Q: What does rev-vdW-DF2 give for HCOO adsorbed on Mo(110) with an F precoverage of 10.7 nm⁻² (surface cell area 1.12 nm²) (remark: this method missed its lab check on clean surfaces; the layer rearranges into a higher form than its reference, and a lower one may exist; the layer has a lower arrangement that the search missed)?
A: The formation energy taking H2O(g), CH4(g) and H2(g) as reference states is 0.10 eV and the adsorption energy difference from the bare surface (positive if weaker) is 0.26 eV.

Q: What does optB88-vdW//rev-vdW-DF2 give for TiCpCl adsorbed on Si-terminated C49-TiSi2(021) (axes a < c < b) (remark: the same calculation in rev-vdW-DF2 missed its lab check; the surface itself rearranges)?
A: The formation energy ΔE_f with respect to solid titanium and gaseous CH4, HCl and H2 is 1.49 eV.

Task: estimate the DFT-r2SCAN result for interstitial O in amorphous In-Ga-Zn oxide (In:Ga:Zn = 3:1:1) (at a site where it rests at charge 0 as a peroxide ion, with O bonded to In at 2.11 Å, In at 2.11 Å, and O bonded to Zn at 2.06 Å, In at 2.15 Å, Fermi level at the conduction band minimum, against ½O2) (remark: a learned potential made the glass; not checked against measurements, and a related check on crystals missed; one site in one model).
Answer: formation energy in charge state 0 0.65 eV and formation energy in charge state -2 -0.76 eV

Q: What does r2SCAN+rVV10//rev-vdW-DF2 give for CH3CHCH adsorbed on Al-terminated Al3Ti(110) (remark: the same calculation in rev-vdW-DF2 missed its lab check)?
A: The formation energy with CH4(g) and H2(g) as reference states is 2.93 eV.

Q: What does HISS give for N on O's site in amorphous In-Ga-Zn oxide (In:Ga:Zn = 4:1:1) (at an O site originally bonded to Ga at 1.98 Å, Zn at 2.05 Å, In at 2.11 Å, In at 2.21 Å, Fermi level at the conduction band minimum, against ½N2 and ½O2) (remark: a learned potential made the glass; not checked against measurements, and a related check on crystals missed; one site in one model; may include the glass's own relaxation)?
A: The formation energy in charge state -1 is 3.82 eV.

Q: What does optB88-vdW//rev-vdW-DF2 give for atomic C on CN-precovered Ru(0001) (3.9 CN/nm²) (surface cell area 1.02 nm²) (remark: the same calculation in rev-vdW-DF2 missed its lab check on clean surfaces)?
A: The formation energy with CH4(g) and H2(g) as reference states is 1.63 eV and the adsorption energy difference from the bare surface (positive if weaker) is 0.47 eV.

Task: estimate the rev-vdW-DF2 result for IrHF5 on the Al/Ir-terminated (110) surface of IrAl (remark: this method missed its lab check; some starts fell apart, so it may be short-lived).
Answer: formation energy with Ir(s), HF(g) and H2(g) as reference states 0.70 eV

Q: What does RPBE//rev-vdW-DF2 give for CC(O)C(O)O on Cu(111) (remark: the same calculation in rev-vdW-DF2 missed its lab check)?
A: The formation energy taking CH4(g), H2O(g) and H2(g) as reference states is 8.67 eV.